Simulation summary

compound & case & method & remark & result \\
\hline
α-cristobalite SiO2(101) with 4.9 single silanols per nm² & band of the O-H stretch of weakly hydrogen-bonded OH bonded to Si (2 modes per cell) at the reacting site before the step O-MoCl4* + BEt3 → O-MoEtCl3* + BEt2Cl (earlier: MoCl5 binds at O-H and loses Cl as HCl), 1.6 nm² cell & DFT-PBEsol & - & mean length of the stretching bonds 0.984 Å \\
β-Si3N4(0001) with 6.0 NH2/nm² and 6.0 NH/nm² & band of the antisymmetric Si-N stretch of NH bonded to two Si (one mode per cell) at the reacting site before the step Mo(CO)6 → Mo(CO)5* + CO, 1.5 nm² cell & r2SCAN+rVV10 & - & mean length of the stretching bonds 1.709 Å; Cartesian force constant between the bond's two atoms (along the bond) 20.4 eV/Å² \\
otherwise H-terminated Si(110) & band of the Si-H stretch of SiH bonded to three Si (mixed with the As-H stretch of AsH2 bonded to Ge; 2 modes per cell) at the reacting site after the step AsH3(g) → AsH2* + H* (at two bonded surface atoms (bare Ge and bare Ge)), 1.3 nm² cell & DFT-PBEsol & the product may have lower forms & mean length of the stretching bonds 1.507 Å \\
amorphous InGaZnO4 with 6.9 OH per nm² & band of the antisymmetric Mo-O stretch of O bonded to Mo (one mode per cell) at the reacting site before the step O-MoO2Cl* + H2O → O-MoO2(OH)* + HCl (earlier: MoO2Cl2 binds at O-H and loses Cl as HCl), 1.2 nm² cell & rev-vdW-DF2 & one small patch, and a learned potential made the glass & mean length of the stretching bonds 1.720 Å \\